At the GGA-PBE level, ordered Ga0.5Al0.5Sb (Cm) (ε_[001] = -1.6%, uniaxial) shows an effective mass of electrons of 0.10 m_0. According to GGA-PBEsol, BaSrZr2O6 (P4/mmm) has an effective mass of electrons of 0.48 m_0. According to LAK, hafnium germanate (I4_1/a) has an effective mass of electrons of 0.78 m_0. At the GGA-PBEsol level, PbSi5C6 (P31m) (remark: doubtful) shows an effective mass of electrons of 0.35 m_0. According to GGA-PBEsol, Cu4In3AlO8 (C2/m) ((001)-plane biaxial strain: +1.5%, cell clamped out of plane) has an effective mass of electrons of 0.48 m_0. At the GGA-PBEsol level, Cs2SnBrClI4 (I4mm) (+3% biaxial strain parallel to (001)) shows an effective mass of electrons of 0.29 m_0. According to PBE+D4, Ca4SbB3O10 (Cm) has an effective mass of electrons of 0.89 m_0. At the revPBE level, ordered Ge0.25Si0.75 (P3m1) (pressure: 0.5 GPa) shows an effective mass of electrons of 0.29 m_0. At the r²SCAN level, a 2D sheet of indium monoselenide shows an effective mass of electrons of 0.19 m_0. According to rSCAN, SrMgTi2O6 (I4mm) (remark: doubtful) has an effective mass of electrons of 1.02 m_0. At the GGA-PBEsol level, tantalum pentoxide (Cmmm) (remark: doubtful) shows an effective mass of electrons of 0.40 m_0. According to DFT-LDA, NaMgBO3 (C2/c) has an effective mass of electrons of 0.46 m_0. According to r²SCAN, AlGaHfMoO8 (Cm) ((010)-plane biaxial strain: +2.4%, cell clamped out of plane) (remark: doubtful) has an effective mass of electrons of 2.21 m_0. At the GGA-PBE level, ordered Ge0.25Si0.75O2 (Cmmm) ((001)-plane biaxial strain: +3%, cell clamped out of plane) shows an effective mass of electrons of 0.37 m_0. According to GGA-PBE, Y2AlBN4 (Cm) (pressure: 10 GPa) has an effective mass of electrons of 0.43 m_0. According to GGA-PBE, gallium niobate (P2_1/c) (remark: doubtful) has an effective mass of electrons of 1.21 m_0.